V4MoWNi2 [Cmmm] was studied in PBEsol, where its volume equals 13.0 Å³ per atom.
Within r2SCAN, the neutral C vacancy (next to 2 Hf, 1 Nb and 3 Ta) in HfTa4Nb2C7 [C2/m, No. 12] (28-atom host supercell) is found to have a density of states within about 0.4 eV of the Fermi level of 0.319 states/eV per atom.
A Cl substitutional on Se (site 3 of 4) in Ti2WMoSe8 [Imm2, No. 44] (on 1 of 16 sublattice sites) was studied in HSE06+D3(BJ), where its density of states within about 0.4 eV of the Fermi level equals 0.249 states/eV per atom.
FePtNi2 [I4/mmm, No. 139] was studied in PBEsol, where its lowest optical phonon at the zone centre (negative if imaginary) equals 162.4 cm⁻¹.
Within r2SCAN, the neutral Mg vacancy in MgPb2S2Se [I4/mmm, No. 139] (30-atom simulation cell, with respect to the elemental phases) is found to have a formation energy of 4.04 eV.
The (010) surface of alpha-HGaO2 [Pnma] (7.4 Å film) was studied in PBEsol, where its ionization energy equals 6.70 eV.
Si substituting for Sb in Pd2InSb [P-6m2] (1 in 8) was studied in r2SCAN, where its density of states within about 0.4 eV of the Fermi level equals 0.458 states/eV per atom.
Within HSE06, a Pt substitutional on Ni in 2H-barium nickelate (on 1 of 6 sublattice sites) is found to have a calculated widest gap near the Fermi level of 2.851 eV and a calculated gap between filled and empty levels of 2.851 eV.
A neutral Y-on-Sn antisite in Y6CoSn2 [P31m, No. 157] (27-atom host supercell) was studied in r2SCAN, where its mean outward shift of the defect site's first shell of neighbours equals 0.108 Å and its largest shift of a host atom equals 0.535 Å.
Within PBEsol, Zr2V3Ir [P63/mmc, No. 194] (remark: without LO-TO splitting) is found to have a highest zone-center phonon of 338 cm⁻¹.
Within DD-r²SCANH, a Nb substitutional on Te in ordered KTe0.5S1.5 [P21/c, No. 14] (on 1 of 4 sublattice sites) (remark: doubtful: the run may have ended in a false, metastable or unconverged electronic or spin state) is found to have a calculated widest gap near the Fermi level of 1.509 eV, a calculated gap between filled and empty levels of 0.000 eV, a net spin moment of the cell of 0.000 μB and a largest spin moment on one atom of 0.000 μB.
A sheet of In3Se4 was studied in LDA, where its density of states within about 0.4 eV of the Fermi level equals 0.172 states/eV per atom.